crystal	space group	system	method	result
Co₃AgCuIn	P3m1, no. 156	-	PBEsol	formation energy from the elements 0.35 eV per atom
polarite (BiPd)	-	-0.8% isotropic strain within the (100) plane	PBEsol	density of states N(E) averaged over approximately E_F ± 0.4 eV 0.449 states/eV per atom; strain energy per atom 0.691 meV per atom; ⟨σ_∥⟩ (tension positive) -0.639 GPa
HfSe₂ (hafnium(IV) selenide)	-	2D form, biaxially strained in plane by -0.8%	HSE06@PBE	IP 5.77 eV
ordered HgS₀.₅Se₀.₅	P3m1, no. 156	uniaxial [0001] strain of +1.5%, laterally clamped	LDA	strain energy per atom 1.685 meV per atom; uniaxial normal stress (compression negative) 1.438 GPa
La4N2Se3	Pnnm	-	PBE	B_0 56 GPa
CaNi₂P₂O₈	P3̄, no. 147	-	PBE+U	lattice constant a 5.112 angstrom; unit cell dimension c 7.824 angstrom
HfSnGe₂O₈	Cmm2, no. 35	biaxially strained by +2.25% in the (001) plane, cell otherwise fixed	PBEsol	average nearest-neighbor distance 1.944 angstrom; shortest Ge nearest-neighbour distance 1.911 angstrom; largest Ge–ligand distance in the first coordination shell 2.013 angstrom
ordered HfS₁.₇₅Se₀.₂₅	P3m1, no. 156	-1.5% isotropic strain within the (0001) plane	revPBE	calculated lowest direct band-gap energy E_dir 0.844 eV